r²SCAN run on a-InGaZnO₄, O atom (bonded to 1 In and 2 Ga; to 2 In and 2 Ga without the defect; 2.40 Å from the defect) at an O vacancy holding two H (charge +2; as one H on metal and a hydroxyl; the missing O was bonded to 1 In and 2 Ga; nearest metals Ga at 1.9 Å, Ga at 2.1 Å, In at 2.3 Å, Zn at 2.9 Å and Zn at 3.1 Å) (remark: such values missed their lab check; a learned potential made the glass; includes a lasting rearrangement of the glass) finished: C_Q (e²qQ/h) of ¹⁷O = 4.35 MHz, EFG asymmetry parameter η = 0.27